First-principles data

(110)-oriented RuHf2 surface (P4/mmm), 6.8 Å thick layer
functional: hybrid DFT (HSE06)
D(E) averaged from about 0.2 eV below to about 0.2 eV above EF: 0.572 states/eV per atom